DFT results

Neutral thallium on the vanadium site in Tl2VF6 [No. 225] (36-atom cell) was studied in PBEsol+DMFT, where its largest lasting moment of a d shell in the paramagnet equals 0.856 μB and its largest instantaneous moment of a d shell equals 1.419 μB.

A 2D form of Ni5AsTe2 [No. 139] (2 layers) was studied in PBEsol+DMFT, where its largest lasting moment of a d shell in the paramagnet equals 0.095 μB, its largest instantaneous moment of a d shell equals 0.996 μB and its mass enhancement of the quasiparticles equals 1.389.